DFT results

| Formula | Case | Functional | Remark | Energy change on moving the solute from a substitutional site in bulk CuAl₂ to the segregation site [eV] |
|---|---|---|---|---|
| Cl on the Cu site at the (112)[11̄0] symmetric tilt grain boundary in θ-CuAl₂ | on the most open Cu site of the GB, 1 solute/0.83 nm² | DFT-r2SCAN | not checked against measurements; the solute relaxes over 1 Å off that site | -1.18 |